According to PET-OMat-S (machine-learned potential), ordered Ge0.2Si0.8 (C2/m, No. 12) has a mean lattice thermal conductivity at 300 K of 51.13 W/(m K) and a mean lattice thermal conductivity at 300 K with a single isotope of each element of 56.49 W/(m K). Measurements on Ge0.2Si0.8 (alloy, Fd-3m) find a thermal conductivity of 9 W/(m K) (298 K, bulk alloy, approximate).